DFT results

We ran MACE-MPA-0 (machine-learned potential) on Li₂O₃Te (Cc, monoclinic) and found that its formation energy is -1.73 eV per atom.
When InAs (Immm) is calculated with r²SCAN, the formation energy is -0.16 eV per atom. Experimentally, InAs (zincblende, F-43m) has a formation enthalpy of -57.7 kJ/mol (300 K).
When S₇SeTiW₃ (P3m1, trigonal) is calculated with DFT-LDA (remark: doubtful: it includes the strain energy of another functional's geometry), the formation energy is -1.20 eV per atom.
When Al₂Ga₃InN₆ (R3, rhombohedral) is calculated with DFT-LDA (remark: doubtful: it includes the strain energy of another functional's geometry), the formation energy is -1.01 eV per atom.
We ran MACE-MPA-0 (machine-learned potential) on GaLuO₃ (Imm2, orthorhombic) and found that its formation energy is -2.82 eV per atom.
We ran GGA-PBE on C₄NbTa₃ (Pm-3m, cubic) (remark: doubtful: it includes the strain energy of another functional's geometry) and found that its formation energy is -0.63 eV per atom.
We ran GGA-PBE on CSi (P-6m2, hexagonal) (remark: doubtful: it includes the strain energy of another functional's geometry) and found that its formation energy is 1.04 eV per atom. In experiments on CSi (3C, F-43m), the formation enthalpy is -62.7 kJ/mol (298 K).
When CsGaSeTe (Fmmm, orthorhombic) is calculated with GGA-PBEsol, the formation energy is -0.88 eV per atom.
We ran PET-OMat-S (machine-learned potential) on Ge₅Pb₃Sn₂ (I-4m2, tetragonal) and found that its formation energy is 0.17 eV per atom.
When O₆Pb₂RuTa (Fm-3m, cubic) is calculated with GGA-PBE, the formation energy is -1.59 eV per atom.
When a 2D slab of Br₂Cd is calculated with r²SCAN, the formation energy is -1.17 eV per atom.
When AlInSb₂ (Pmm2, orthorhombic) is calculated with revTPSS (remark: doubtful: it includes the strain energy of another functional's geometry), the formation energy is 0.05 eV per atom.
We ran GGA-PBEsol on As₃PZn₆ (R-3m, rhombohedral) and found that its formation energy is 0.05 eV per atom.
We ran PBE+D3(BJ) on Ag₂Mg (Immm, orthorhombic) (remark: doubtful: it includes the strain energy of another functional's geometry) and found that its formation energy is -0.19 eV per atom.
When Te2MoO9 (Cmmm) is calculated with PBE+rVV10L (remark: doubtful: it includes the strain energy of another functional's geometry), the formation energy is -1.18 eV per atom.
We ran WC on Ga₄LaRh₆Y (P6/mmm, hexagonal) (remark: doubtful: it includes the strain energy of another functional's geometry) and found that its formation energy is -0.79 eV per atom.